First-principles data

InGaZnO$_{4}$ in the amorphous phase, O vacancy (charge +1; the missing O was bonded to 1 In, 1 Ga and 2 Zn; nearest metals Zn at 1.6 Å, Ga at 1.9 Å, Zn at 2.3 Å, In at 3.0 Å and Ga at 3.2 Å) | DFT-HSE06 (remark: not checked against measurements; a learned potential made the glass; the structure isn't a minimum in HSE06) | energy with respect to the mean of the two adjacent charge states (positive means this state is never stable) 1.08 eV
a-In–Ga–Zn–O with cation ratio In:Ga:Zn = 1:3:2, O vacancy (charge +1; the missing O was bonded to 2 Ga and 2 Zn; nearest metals Zn at 1.6 Å, Ga at 1.8 Å, Ga at 2.3 Å, Zn at 2.4 Å and Ga at 3.4 Å) | DFT-HSE06 (remark: not checked against measurements; a learned potential made the glass) | energy with respect to the mean of the two adjacent charge states (positive means this state is never stable) 0.98 eV
amorphous Ga-Zn-O with Ga:Zn = 1:1, O vacancy (charge +1; the missing O was bonded to 1 Ga and 2 Zn; nearest metals Ga at 1.7 Å, Zn at 2.0 Å, Zn at 2.1 Å, Zn at 2.9 Å and Zn at 3.8 Å) | DFT-HSE06 (remark: not checked against measurements; a learned potential made the glass) | energy with respect to the mean of the two adjacent charge states (positive means this state is never stable) 1.41 eV